First-principles data

Calculations on a Bi substitutional on Au (BiAu) in AuPd2Se3 in P-3m1, trigonal (1 in 6) with r2SCAN meta-GGA yield a substitution energy of -1.0 eV.